DFT results

crystal  symmetry  theory  result
weberite-type InNiAg2F7  -  r2SCAN+U  volume 14.1 Å^3/atom
Cu2Ga2Se7Cl8  C2/c  r2SCAN+rVV10  Cu 3d orbital occupancy per atom 9.8; centroid of the occupied Cu 3d PDOS (E_VBM = 0) -1.20 eV; Ga 4s orbital occupancy per atom 0.9; centroid of the occupied Ga 4s PDOS (E_VBM = 0) -9.33 eV; Ga 4p orbital occupancy per atom 1.5; Se 4p orbital occupancy per atom 4.0